Compound, System, Theory, Remark, Quadrupole coupling C_Q of ¹⁷O [MHz]
a-InGaZnO4 model prepared by cooling at 270 K/ps, "O atom (bonded to 2 In and 1 Ga at 1.81 to 2.14 Å), no defects, quench #6", r2SCAN with semicore states, such values missed their lab check; a learned potential made the glass, 4.77